DFT results

At the r2SCAN level, substitutional As on the Ge site in tetragonal WGe<sub>2</sub> (#139) (1 out of 18) shows a density of states within about 0.4 eV of the Fermi level of 0.236 states/eV per atom. At the r2SCAN+rVV10 level, substitutional Si on the Al site in trigonal Sr<sub>3</sub>TaAl<sub>2</sub>O<sub>9</sub> (#164) (1 out of 6) shows a density of states within about 0.4 eV of the Fermi level of 0.301 states/eV per atom. At the PBEsol level, a neutral Ni vacancy (site 1 of 2) in orthorhombic FePtPdNi (#38) (periodic cell with 32 atoms) shows a density of states within about 0.4 eV of the Fermi level of 0.920 states/eV per atom, a spin polarisation near the Fermi level of -48.55 %, a net spin moment of the cell of 35.68 μB and a largest spin moment on one atom of 3.191 μB. At the HSE06+D3(BJ) level, substitutional As on the S site (site 3 of 7) in trigonal TaW<sub>3</sub>S<sub>7</sub>Te (#156) (1 out of 28) shows a density of states within about 0.4 eV of the Fermi level of 0.220 states/eV per atom. According to HSE06, substitutional C on the P site in cubic BaIrP (#198) (1 out of 16) has a density of states within about 0.4 eV of the Fermi level of 0.289 states/eV per atom. At the HSE06 level, substitutional Ni on the Si site in hexagonal Sc<sub>5</sub>Si<sub>3</sub> (#193) (1 out of 12) shows a density of states within about 0.4 eV of the Fermi level of 0.490 states/eV per atom. At the PBEsol level, orthorhombic ordered LaAs<sub>0.8</sub>Sb<sub>0.2</sub> (#71) (remark: doubtful: it relaxed to a cell whose proportions differ from the given one's by over 8%) shows a density of states within about 0.4 eV of the Fermi level of 0.206 states/eV per atom. At the HSE06 level, tetragonal Pd<sub>4</sub>Se (#114) shows a density of states within about 0.4 eV of the Fermi level of 0.349 states/eV per atom. According to HISS, P substituting for As in Zr3CAs (Cmcm) (1 in 6) has a density of states within about 0.4 eV of the Fermi level of 0.314 states/eV per atom. According to BEEF-vdW, substitutional In on the Ga site (site 2 of 2) in tetragonal Ti<sub>12</sub>ZnGa<sub>3</sub> (#123) (1 out of 6) has a density of states within about 0.4 eV of the Fermi level of 1.197 states/eV per atom. According to PBEsol, neutral antisite Au on the Ca sublattice in trigonal CaAuAl (#157) (periodic cell with 27 atoms) has a density of states within about 0.4 eV of the Fermi level of 0.508 states/eV per atom. At the r2SCAN level, triclinic VMo<sub>2</sub>S<sub>4</sub> (#2) shows a density of states within about 0.4 eV of the Fermi level of 0.366 states/eV per atom and a largest spin moment on one atom of 2.024 μB.